Calculated properties

Calculations on Mn3 P2 Rh1 (Pmc2_1) with r2SCAN meta-GGA yield an average volume per atom of 13 Å3/atom.
With r2SCAN meta-GGA, we obtain for B4 C1 O4 (I-4) an average volume per atom of 7 Å3/atom.
With r2SCAN meta-GGA, we obtain for Al3 Hf3 Ni1 Pd2 (P-62m) an average volume per atom of 17 Å3/atom.
With r2SCAN meta-GGA, we obtain for Al2 Ga1 Ti5 (I4/mmm) an average volume per atom of 16 Å3/atom.
With r2SCAN+U, we obtain for O12 Pu1 Ta3 Tl2 (R-3m) an average volume per atom of 16 Å3/atom.
With r2SCAN meta-GGA, we obtain for Bi8 La10 O27 (P1) an average volume per atom of 18 Å3/atom.
Calculations on Ag1 F12 Ga3 K2 (R-3m) with r2SCAN meta-GGA yield an average volume per atom of 14 Å3/atom.
With r2SCAN meta-GGA, we obtain for Na2 S3 (C2/c) an average volume per atom of 22 Å3/atom.